{"formula": "CuNi₃Rh", "sg": "P2₁/m, #11", "xc": "r2SCAN meta-GGA", "electric field gradient (EFG) V_zz at rhodium nuclei [×10²¹ V/m²]": 2.10, "quadrupole asymmetry parameter for rhodium": 0.59, "electric field gradient (EFG) V_zz at copper nuclei [×10²¹ V/m²]": 0.39, "quadrupole asymmetry parameter for copper": 0.40, "magnitude of C_Q(Cu) [MHz]": 2.10, "highest-frequency Cu NQR line [MHz]": 1.08}
{"formula": "GaK₂Li₃O₄", "sg": "P2₁/c, #14", "xc": "r2SCAN meta-GGA", "electric field gradient (EFG) V_zz at gallium nuclei [×10²¹ V/m²]": 3.04, "quadrupole asymmetry parameter for gallium": 0.33, "magnitude of C_Q(Ga) [MHz]": 12.6, "highest-frequency Ga NQR line [MHz]": 6.39}
{"formula": "Ag₂In₂SSe₃", "sg": "C2, #5", "xc": "r2SCAN+rVV10", "electric field gradient (EFG) V_zz at sulfur nuclei [×10²¹ V/m²]": -8.08, "quadrupole asymmetry parameter for sulfur": 0.49, "magnitude of C_Q(S) [MHz]": 13.6, "highest-frequency S NQR line [MHz]": 7.05}
{"formula": "AsTeY", "sg": "Pnma, #62", "xc": "r2SCAN+rVV10", "electric field gradient (EFG) V_zz at tellurium nuclei [×10²¹ V/m²]": 5.70, "quadrupole asymmetry parameter for tellurium": 0.31}
{"formula": "CaMg₆", "sg": "Pnma, #62", "xc": "r2SCAN meta-GGA", "electric field gradient (EFG) V_zz at calcium nuclei [×10²¹ V/m²]": 0.23, "quadrupole asymmetry parameter for calcium": 0.58, "magnitude of C_Q(Ca) [MHz]": 0.227, "highest-frequency Ca NQR line [MHz]": 0.047}
{"formula": "La₆MgZn₅", "sg": "Immm, #71", "xc": "r2SCAN meta-GGA", "electric field gradient (EFG) V_zz at magnesium nuclei [×10²¹ V/m²]": -0.12, "quadrupole asymmetry parameter for magnesium": 0.28, "magnitude of C_Q(Mg) [MHz]": 0.591, "highest-frequency Mg NQR line [MHz]": 0.175}
{"formula": "GaMg₂Zn₂", "sg": "Immm, #71", "xc": "r2SCAN meta-GGA", "electric field gradient (EFG) V_zz at magnesium nuclei [×10²¹ V/m²]": 0.21, "quadrupole asymmetry parameter for magnesium": 0.08, "magnitude of C_Q(Mg) [MHz]": 0.992, "highest-frequency Mg NQR line [MHz]": 0.297, "electric field gradient (EFG) V_zz at zinc nuclei [×10²¹ V/m²]": 2.62, "quadrupole asymmetry parameter for zinc": 0.15}
{"formula": "BiIMgO₆", "sg": "P312, #149", "xc": "r2SCAN meta-GGA", "electric field gradient (EFG) V_zz at bismuth nuclei [×10²¹ V/m²]": -9.73, "quadrupole asymmetry parameter for bismuth": 0.00, "magnitude of C_Q(Bi) [MHz]": 99.3, "highest-frequency Bi NQR line [MHz]": 16.6, "electric field gradient (EFG) V_zz at magnesium nuclei [×10²¹ V/m²]": 0.89, "quadrupole asymmetry parameter for magnesium": 0.00}
{"formula": "AsCl₂Pr₃S₅", "sg": "Cc, #9", "xc": "r2SCAN meta-GGA", "electric field gradient (EFG) V_zz at arsenic nuclei [×10²¹ V/m²]": -17.0, "quadrupole asymmetry parameter for arsenic": 0.07, "magnitude of C_Q(As) [MHz]": 128, "highest-frequency As NQR line [MHz]": 64.2}
{"formula": "BaO₆TeTi", "sg": "P312, #149", "xc": "r2SCAN meta-GGA", "electric field gradient (EFG) V_zz at barium nuclei [×10²¹ V/m²]": -9.77, "quadrupole asymmetry parameter for barium": 0.00, "magnitude of C_Q(Ba) [MHz]": 55.7, "highest-frequency Ba NQR line [MHz]": 27.9, "electric field gradient (EFG) V_zz at titanium nuclei [×10²¹ V/m²]": 1.14, "quadrupole asymmetry parameter for titanium": 0.00}
{"formula": "Ba3La2YTe6", "sg": "C2/m", "xc": "r2SCAN+rVV10", "electric field gradient (EFG) V_zz at lanthanum nuclei [×10²¹ V/m²]": 0.87, "quadrupole asymmetry parameter for lanthanum": 0.28, "magnitude of C_Q(La) [MHz]": 4.35, "highest-frequency La NQR line [MHz]": 0.925, "electric field gradient (EFG) V_zz at yttrium nuclei [×10²¹ V/m²]": 0.26, "quadrupole asymmetry parameter for yttrium": 0.77}
{"formula": "C₁₄H₁₂BNO₈", "sg": "P1̄, #2", "xc": "r2SCAN+rVV10", "electric field gradient (EFG) V_zz at boron nuclei [×10²¹ V/m²]": 2.94, "quadrupole asymmetry parameter for boron": 0.19, "magnitude of C_Q(B) [MHz]": 2.89, "highest-frequency B NQR line [MHz]": 1.45, "electric field gradient (EFG) V_zz at nitrogen nuclei [×10²¹ V/m²]": -2.36, "quadrupole asymmetry parameter for nitrogen": 0.75}
{"formula": "La2HgC2", "sg": "C2/c", "xc": "r2SCAN meta-GGA", "electric field gradient (EFG) V_zz at lanthanum nuclei [×10²¹ V/m²]": 6.28, "quadrupole asymmetry parameter for lanthanum": 0.30, "magnitude of C_Q(La) [MHz]": 31.3, "highest-frequency La NQR line [MHz]": 6.64, "electric field gradient (EFG) V_zz at carbon nuclei [×10²¹ V/m²]": -4.84, "quadrupole asymmetry parameter for carbon": 0.10}
{"formula": "HfS₅Y₂", "sg": "Cmcm, #63", "xc": "r2SCAN+rVV10", "electric field gradient (EFG) V_zz at yttrium nuclei [×10²¹ V/m²]": 2.21, "quadrupole asymmetry parameter for yttrium": 0.24, "electric field gradient (EFG) V_zz at hafnium nuclei [×10²¹ V/m²]": 20.4, "quadrupole asymmetry parameter for hafnium": 0.28, "magnitude of C_Q(Hf) [MHz]": 1665, "highest-frequency Hf NQR line [MHz]": 354}
{"formula": "Ga₂Pd₆Sr₃", "sg": "Im3̄m, #229", "xc": "r2SCAN meta-GGA", "electric field gradient (EFG) V_zz at strontium nuclei [×10²¹ V/m²]": 7.81, "quadrupole asymmetry parameter for strontium": 0.00, "magnitude of C_Q(Sr) [MHz]": 57.6, "highest-frequency Sr NQR line [MHz]": 9.60, "electric field gradient (EFG) V_zz at palladium nuclei [×10²¹ V/m²]": 10.4, "quadrupole asymmetry parameter for palladium": 0.34}
{"formula": "C₄HfNb₂Sc", "sg": "R3m, #160", "xc": "r2SCAN meta-GGA", "electric field gradient (EFG) V_zz at scandium nuclei [×10²¹ V/m²]": 0.31, "quadrupole asymmetry parameter for scandium": 0.00, "magnitude of C_Q(Sc) [MHz]": 1.63, "highest-frequency Sc NQR line [MHz]": 0.349, "electric field gradient (EFG) V_zz at hafnium nuclei [×10²¹ V/m²]": 5.02, "quadrupole asymmetry parameter for hafnium": 0.00}